polar orthorhombic (Pca21) HfO2 with Gd on 12.5% of the cation sites, Ge on 6.25% of the cation sites and compensating vacancies on 3.12% of the O sites, stress-free, one quasi-random Hf26Gd4Ge2O62 cell / PBEsol (remark: not checked against measurements) / bulk modulus K (VRH): 189 GPa / modulus of rigidity (Hill average): 81 GPa
Be/O co-substituted wurtzite GaN (8.33% of cation sites Be, 8.33% of anion sites O), stress-free, one quasi-random Ga44Be4N44O4 cell, single domain / LDA (remark: the same calculation in r2SCAN+rVV10 missed its lab check) / 33 component of the piezoelectric strain tensor d: 2.6 pm/V / 31 component of the piezoelectric strain tensor d: -1.1 pm/V / 15 component of the piezoelectric strain tensor d: -2.2 pm/V / d33,f (clamped film, along c): 2.07 pm/V
pristine (100) surface of TiN, reaction [CHO2]* + Ru(tmm)(CO)3 → [CHO2]Ru(tmm)(CO)2* + CO (Ru(tmm)(CO)3 = tricarbonyl(trimethylenemethane)ruthenium) at a full inhibitor layer of HCOOH (bound by HCOOH → CHO2* + ½ H2; 5.6 per nm²), less one molecule per cell,, 1.78 nm² cell / r²SCAN+rVV10 / reacting Ru-O distance at the transition state: 3.70 Å / reacting Ru-C distance at the transition state: 2.98 Å
gas-phase dissociative electron attachment e⁻ + Hdmap → dmap⁻ + H, parent molecule: 1-dimethylamino-2-propanol, dmap: 1-dimethylamino-2-propoxyl radical / r²SCAN-D4//ωB97X-D3(BJ) (remark: not checked against measurements) / 0 K thermochemical limit for the reaction: 2.47 eV
reaction Ti(CH3)(Cp)* → Ti(Cp)* + CH3* on Si-terminated TiSi(210) (axes b < c < a) / rev-vdW-DF2 (remark: this method puts whole depositions too far uphill) / reaction energy relative to isolated adsorbed species, without coadsorbate interactions: 0.66 eV
gas-phase dissociation AlMe(OH2)⁻ (in loosely held pieces) → Al(OH2) + CH3⁻ / ωB97M-V//ωB97X-D3(BJ) (remark: not checked against measurements; a structure keeps a stray imaginary mode; more diffuse functions might bind the anion more; the ion is at best metastable; a dipole-bound anion wouldn't show in this basis) / dissociation energy at 0 K: 2.91 eV
bare Ru(0001), bis(ethylcyclopentadienyl)ruthenium adsorbed on a full inhibitor layer of acetylacetone (enol) (bound by Hacac → C5H7O2* + ½ H2; 2.5 per nm²), 1.57 nm² cell / transition-state theory on r²SCAN+rVV10 (remark: not checked against measurements; with estimated vibrations) / kB T² d ln k_des/dT for molecular desorption at 250 °C: 0.83 eV / log10 of the frequency factor for molecular desorption in s⁻¹ at 250 °C: 18.2 / log10(k_des/s⁻¹) for molecular desorption at 150 °C: 8.3 / log10(k_des/s⁻¹) for molecular desorption at 250 °C: 10.2 / log10(k_des/s⁻¹) for molecular desorption at 350 °C: 11.5
isolated Cr atom on defective free-standing ML 1T-HfSe₂ (one V_Se, upper Se sublayer), at the transition state for passing through / r²SCAN+rVV10 / z coordinate relative to the sheet's mid-plane: 0.34 Å / electrons lost by Cr according to Bader charge analysis: 0.38 e / μ_Cr (Hirshfeld): 4.45 μB / N↑ − N↓: 6 μB / shortest Cr–Se interatomic distance: 2.70 Å / shortest Cr–Hf interatomic distance: 2.72 Å
the gas-phase dissociative ionization e⁻ + Ti(NH2)3 → Ti(NH2)2 + NH2⁺ + 2 e⁻ / ωB97M-V//ωB97X-D3(BJ) (remark: not checked against measurements) / 0 K thermochemical limit for the reaction: 15.18 eV
tetragonal KNbO₃ with a 180° domain wall parallel to (100), at -2% biaxial strain across the polar axis / LDA on r²SCAN+rVV10 geometries (remark: not checked against measurements; the path didn't fully converge; may not be converged with the cell's length) / domain-wall migration barrier per unit area: 162.5 mJ/m²
hcp Re (P63/mmc) / PBEsol (remark: not checked against measurements; the lattice has imaginary phonons at 295 K in one or more functionals) / a-axis ρ₀λ figure of merit in the constant-mean-free-path approximation: 6.85 ×10⁻¹⁶ Ω m² / c-axis ρ₀λ figure of merit in the constant-mean-free-path approximation: 4.47 ×10⁻¹⁶ Ω m² / ρλ averaged over directions at constant λ: 5.82 ×10⁻¹⁶ Ω m²
IrSi (iridium monosilicide) (No. 62), randomly distributed Ir vacancies, 3.0 per 100 lattice sites, or 6% of the Ir sites, atoms at rest, averaged over directions / PBEsol + Kubo-Greenwood (remark: not checked against measurements; part may come from the host's own distortion) / ρ0: 126 uOhm cm / residual resistivity per unit defect concentration: 42 μΩ cm per % of sites
dissociative electron attachment to gas-phase GeF(OH)₂ forming OH⁻ and GeF(OH) / ωB97M-V//ωB97X-D3(BJ) (remark: not checked against measurements) / 0 K thermochemical limit for the reaction: 0.18 eV
(2×1) phase of H-capped Si(001), reaction GaCH3(g) + H* → GaH(CH3)* (insertion in a surface bond) at a surface Ge atom next to Si, 2.36 nm² cell / RPBE//r²SCAN+rVV10 (remark: not checked against measurements) / energy of adsorption of the unreacted species (exothermic taken as negative): -0.03 eV / E(product) − E(separated reactants): -0.77 eV
indium gallium oxide (amorphous, 3 In per 1 Ga), O atom (neighbours Ga at 1.82 Å (which has 4 O), In at 2.14 Å (5 O), In at 2.19 Å (5 O)), defect-free, quenched sample 3, 1 eV broadening, energy scale calibrated to ZnO's measured peak / r²SCAN with half a core hole (remark: not checked against measurements; a learned potential made the glass) / O K-edge absorption cross section at the 1st of 3 peaks: 1.18 Mb / σ_peak (O K-edge, 2nd of 3 peaks): 0.88 Mb / absolute height of the 3rd of 3 oxygen K-edge absorption peaks: 0.75 Mb
Al6Re (Cmcm), randomly placed Re vacancies, 6.1 per 100 lattice sites, or 43% of the Re sites, atoms at rest, averaged over directions / r²SCAN + Kubo-Greenwood on PBEsol geometries (remark: not checked against measurements; the perfect host distorts too) / ρ0: 86.1 uOhm cm / residual resistivity per unit defect concentration: 14 μΩ cm per % of sites
the gas-phase dissociative electron attachment e⁻ + HfFCl3 → HfFCl2⁻ + Cl / ωB97M-V//ωB97X-D3(BJ) (remark: not checked against measurements) / 0 K thermochemical limit for the reaction: 3.92 eV
gas-phase dissociative electron attachment e⁻ + SiH2(NHMe2) → SiH(NHMe2) + H⁻ / PBE0-D3(BJ)//ωB97X-D3(BJ) (remark: not checked against measurements) / 0 K thermochemical limit for the reaction: 2.59 eV
InGaZnO₄ (IGZO) (No. 10), sulfur replacing oxygen (S_O), with its cations ordered, on the O site with 2 Ga + 2 Zn neighbours at a mean 1.99 Å, net spin 1 μB at charge +3 and 0 μB at charge +2, in a metastable form at charge +3 / HISS (remark: one charge is never the lowest (negative U); an unsure charge correction; such values missed their lab check) / emission FWHM at 0 K for electron capture in charge state +3: 0.43 eV
gas-phase dissociative electron attachment e⁻ + SiHEt3 → SiHEt2 + C2H5⁻ / r²SCAN-D4//ωB97X-D3(BJ) (remark: not checked against measurements) / 0 K thermochemical limit for the reaction: 3.79 eV
tetragonal (P42/nmc) Hf0.5Zr0.5O2 with Si on 6.25% of the cation sites, clamped to the polar phase's (111) plane at +1% biaxial strain, in its own lowest orientation, one quasi-random Hf15Zr15Si2O64 cell / r²SCAN+rVV10 (remark: this method missed its lab check; the tetragonal cell is distorted, and is tetragonal only on average) / mean static k value at fixed strain: 31.4 / clamped static out-of-plane κ for a fourfold axis about 55° to the film normal: 35.2 / minimum principal value of the static relative permittivity tensor at fixed strain: 22.1 / median principal value of the static relative permittivity tensor, constant strain: 33.7 / greatest principal value of the static relative permittivity tensor at zero strain change: 38.3
hydroxylated α-Al2O3(0001), with 15.3 bridging OH per nm², Al atom (bonded to C, and to 2 O of the surface) of intact adsorbed AlMe, coverage 0.73 per nm² / r²SCAN ΔSCF on r²SCAN+rVV10 geometries (remark: its lab check passed, but had no case like this; at best metastable, as a reacted form is lower; a bond of the surface opens) / ΔEB(Al 2p3/2) relative to the substrate line: -1.48 eV / initial-state part of BE(Al 2p3/2) − BE(substrate Al 2p3/2): -1.04 eV / Al 2p3/2 final-state shift vs. the substrate line: -0.44 eV
single Br atom on hydroxylated monoclinic-phase ZrO₂(1̄11) with a bridging OH density of 4.5 nm⁻², coverage 0.75 per nm² / ωB97M-V//r²SCAN+rVV10 (remark: not checked against measurements) / E_ads (negative for stable adsorption): -0.81 eV / binding energy relative to ½ Br₂ (negative = more stable than ½ Br₂): 0.21 eV
InAl₇N₈ (No. 8), germanium replacing indium (Ge_In), an ordered alloy, with the pure elements as reservoirs / rev-vdW-DF2 with HSE06 band edges (remark: not checked against measurements) / formation energy ΔEf with the Fermi level at the center of the bandgap: -1.42 eV / most stable charge state with the Fermi level at midgap: 1 e